Relaxed structures from a DFT study of Hf on In's site next to Mg on In's site in In2O3 (Ia-3); on the In site with 6 O at a mean 2.18 Å and the In site with 6 O at a mean 2.19 Å

They can include metastable forms, forms that only their symmetry keeps from distorting, and reference structures, such as a clean host or a free molecule. Many lattices were held, and may come from another functional. Learned potentials proposed many of the starting structures, and made any amorphous part.

A supercell with the defect (1 Hf, 62 In, 1 Mg and 96 O atoms, charge +1, net moment 1 μB), relaxed in HSE06:
160
Lattice="0 -10.157 -10.157 0 -10.157 10.157 -10.157 0 10.157" pbc="T T T"
In -2.24 -10.252 -7.586
O -0.985 -11.602 -6.4
O -1.446 -8.832 -6.141
In -2.554 -12.377 -5.053
In -0.005 -10.174 -5.072
O -1.42 -13.899 -4.098
O -3.67 -8.818 -4.116
O -4.118 -11.578 -3.722
O -1.353 -11.129 -3.654
O -0.975 -6.51 -3.738
In -2.199 -15.235 -2.546
In -2.884 -10.157 -2.53
In -2.208 -5.078 -2.525
In -0.031 -17.796 -2.192
In -5.079 -12.701 -2.187
In 0.001 -7.616 -2.187
O -6.46 -11.061 -1.473
O -3.737 -14.265 -1.42
O -1.345 -9.183 -1.416
O -0.97 -13.816 -1.339
O -4.109 -8.738 -1.346
O -0.979 -3.643 -1.322
O -1.434 -16.57 -0.982
O -3.677 -11.503 -0.966
O -1.423 -6.415 -0.965
In -5.083 -15.228 0.004
In -0.009 -15.245 -0.006
In -2.541 -13.044 0.001
In -7.641 -12.334 0.02
In -5.071 -10.153 0.01
In 0.001 -10.159 0.002
In -2.54 -7.957 0.006
In -0.006 -5.07 0.009
In -2.531 -2.841 0.02
O -3.657 -16.588 0.961
O -1.422 -11.506 0.971
O -6.501 -8.816 0.965
O -3.669 -6.417 0.973
O -1.399 -1.238 0.971
O -0.782 -18.778 1.209
O -4.106 -13.818 1.345
O -6.042 -11.577 1.322
O -0.969 -8.74 1.344
O -4.112 -3.651 1.348
O -1.341 -14.276 1.424
O -8.82 -11.102 1.385
O -3.733 -9.179 1.424
O -6.455 -6.058 1.413
O -1.347 -4.058 1.428
In -0.003 -12.704 2.194
In -5.088 -7.616 2.198
In -2.883 -15.239 2.537
In -7.297 -10.164 2.527
In -2.197 -10.159 2.537
In -2.885 -5.068 2.537
In -5.081 -12.696 2.88
In -0.007 -7.611 2.878
In -5.098 -2.56 2.891
In -10.13 -7.599 2.968
O -1.349 -6.044 3.649
O -4.104 -16.659 3.732
O -1.34 -16.207 3.675
O -6.419 -14.27 3.658
O -9.187 -13.804 3.73
O -0.963 -11.582 3.737
O -3.733 -11.131 3.655
O -8.823 -9.189 3.682
O -6.063 -8.743 3.729
O -4.115 -6.5 3.734
O -6.429 -4.114 3.666
O -3.77 -0.999 3.678
O -3.654 -13.897 4.106
O -6.503 -11.504 4.099
O -1.419 -8.811 4.106
O -8.721 -6.404 4.119
O -3.666 -3.744 4.119
In -2.548 -17.435 5.074
In -5.078 -15.235 5.079
In -0.008 -15.22 5.097
In -7.618 -13.047 5.077
In -2.542 -12.355 5.077
In -5.078 -10.161 5.076
In -0.007 -10.153 5.062
In -7.61 -7.973 5.092
In -2.546 -7.273 5.075
In -5.083 -5.086 5.083
In -0.002 -5.076 5.072
In -7.62 -2.882 5.09
In -5.096 -0.014 5.095
O -6.494 -16.61 6.05
O -1.431 -13.892 6.067
O -8.738 -11.509 6.055
O -3.657 -8.816 6.05
O -6.512 -6.42 6.057
O -6.052 -13.828 6.425
O -4.095 -11.578 6.427
O -9.201 -8.742 6.423
O -0.969 -6.511 6.413
O -6.055 -3.657 6.428
O -3.736 -16.21 6.5
O -8.814 -14.278 6.504
O -1.317 -11.132 6.488
O -6.425 -9.193 6.502
O -3.74 -6.053 6.502
O -8.822 -4.07 6.509
O -6.47 -19.398 6.554
In -5.073 -17.772 7.278
In -10.152 -12.703 7.279
In -0.019 -12.697 7.301
In -5.087 -7.617 7.27
In -7.281 -15.249 7.621
In -7.963 -10.163 7.623
In -2.857 -10.153 7.618
In -7.279 -5.066 7.628
In -5.076 -12.701 7.96
O -8.825 -16.249 8.742
O -3.736 -14.255 8.748
O -6.421 -11.137 8.739
O -1.326 -9.196 8.747
O -8.818 -6.041 8.735
O -6.054 -16.661 8.812
O -9.186 -11.582 8.82
O -4.131 -8.743 8.807
O -6.051 -6.484 8.815
O -9.162 -1.385 8.775
O -8.677 -19.05 9.105
O -6.511 -13.9 9.188
O -3.652 -11.494 9.187
O -8.726 -8.813 9.195
O -6.503 -3.693 9.19
In -7.624 -17.465 10.139
In -2.564 -7.957 10.082
Mg -10.132 -0.052 10.102
In -5.083 -15.233 10.158
In -7.617 -12.361 10.158
In -5.071 -10.167 10.154
In -7.612 -7.27 10.161
O -8.737 -13.925 11.136
O -6.459 -8.813 11.137
O -8.739 -3.736 11.124
O -9.237 -16.738 11.48
O -6.041 -11.575 11.506
O -9.188 -6.498 11.498
O -8.807 -11.143 11.579
O -3.634 -9.174 11.568
O -6.423 -6.051 11.581
In -10.135 -2.491 12.335
In -5.062 -7.615 12.352
In -7.961 -15.235 12.702
In -7.27 -10.162 12.694
In -7.966 -5.071 12.694
O -8.809 -9.188 13.817
O -9.187 -13.806 13.905
O -6.039 -8.744 13.906
O -6.519 -11.505 14.273
O -8.741 -6.422 14.262
In -7.618 -7.957 15.216
O -8.674 -11.43 16.272
O -9.158 -8.765 16.601
Hf -7.997 -10.159 17.808
